First-principles data

| Compound | Space group | System | Theory | Result |
|---|---|---|---|---|
| Rb₂PbSn₂S₄ | C2/m | - | r2SCAN+rVV10 shifted to the HSE06 gap | E_onset (direct absorption, α = 10/μm) 2.17 eV |
| Sc₆Ag₅Au | Cmmm | - | r2SCAN | Vzz(Au) -1.25 ×10²¹ V/m²; EFG asymmetry (Au) 0.49; abs(CQ) for Au 16.5 MHz; highest nuclear quadrupole resonance frequency of gold 8.56 MHz |
| RbAgRhCl6 | P312 | - | HSE06 | calculated band gap 0.62 eV |
| CoS₂O₆F₂ | P3̄ | at 300 K | r2SCAN+U+rVV10 | lattice contribution to the thermal conductivity parallel to a 3.2 W m-1 K-1; b-axis lattice thermal conductivity 3.2 W m-1 K-1; κ_lat (c axis) 0.92 W m-1 K-1 |
| PdAu₂In₂ | R3̄m | 197Au Mössbauer resonance | r2SCAN | ΔEQ(Au) 0.28 mm/s; Vzz(Au) 2.60 ×10²¹ V/m²; EFG asymmetry (Au) 0.00 |
| BaLaAu₂Zn₂ | P3̄m1 | - | r2SCAN | Vzz(Au) 28.9 ×10²¹ V/m²; EFG asymmetry (Au) 0.00; abs(CQ) for Au 383 MHz; highest nuclear quadrupole resonance frequency of gold 191 MHz |
| vertical GeBi₂Te₄/MoSeTe heterostructure of monolayers | - | - | HSE06 with a spin-orbit shift | calculated band gap of MoSeTe 1.592 eV; calculated band gap of GeBi₂Te₄ 0.532 eV |
| Ag₂ClF₂ | Fddd | - | r2SCAN shifted to the HSE06 gap | n at 589 nm 1.59 |
| SrAg₄Au₂ | Cmmm | - | r2SCAN | Vzz(Au) -32.1 ×10²¹ V/m²; EFG asymmetry (Au) 0.00 |
| Sn2O(CN2) | Pccn | - | HSE06 + SOC | intrinsic S at T = 900 K (DOS scattering model) 215 μV K⁻¹ |
| Sc₃Mg₃IrGe₂ | P6̄2m | 193Ir Mössbauer resonance | r2SCAN | ΔEQ(Ir) 2.20 mm/s; Vzz(Ir) 14.3 ×10²¹ V/m²; EFG asymmetry (Ir) 0.00 |
| C₆H₁₆Cl₄MnN₂ | P2₁/m | - | r2SCAN + SOC | m_orb(Mn) for M ∥ [3 0 1̄] 0.005 μ_B; m_orb(Mn) for M ∥ [0.45 0 1] 0.005 μ_B |
| Y₂Cr₂Ni₁₅ | R3̄m | - | r2SCAN | on-site magnetic moment m_Y -0.07 μ_B |
| Sn(SeO₃)₂ | P2₁/c | antimony substituting for tin, in the growth that favours it most | r2SCAN with HSE06 band edges | formation energy with the Fermi level at midgap 0.07 eV |
| La₄N₂S₃ | C2/m | p-type conduction | HSE06 + SOC | largest ratio of power factor to scattering time at room temperature with a thermopower of at least 100 μV/K in magnitude 7.9 ×10¹⁰ W/(m K² s) |
| NaIrCl₄ | C2/m | - | r2SCAN+rVV10 | abs(CQ) for Ir 438 MHz; highest nuclear quadrupole resonance frequency of iridium 221 MHz |